Computed values

PBEsol ΔSCF on r2SCAN+rVV10 geometries gives a surface Zn atom (bonded to 4 O; 1.7 Å below the adsorbate-free surface's top heavy atom) beside reacted ZnMe2 (split into CH3Zn (on O) and CH3 (on In)) on bare amorphous InGaZnO4 substrate (surface coverage 0.86 nm⁻²) (remark: its lab check passed, but had no case like this; one small patch, and a learned potential made the glass; other products may be lower) a Zn 2p3/2 binding energy shift relative to the substrate peak of 0.42 eV.
HSE06 ΔSCF on r2SCAN+rVV10 geometries gives a surface Zn atom (bonded to 5 O; 1.1 Å below the adsorbate-free surface's top heavy atom; one of 2 alike) beside intact adsorbed MeOH on (0001) face of wurtzite-structure ZnO after hydroxylation, carrying 5.6 OH bridges per nm² (surface coverage 0.92 nm⁻²) (remark: the slab has an unscreened polarization field; the slab's own field lowers the top's lines by roughly 0.2 eV against the substrate's; a bond of the surface opens) a Zn 2p3/2 binding energy shift relative to the substrate peak of 0.28 eV.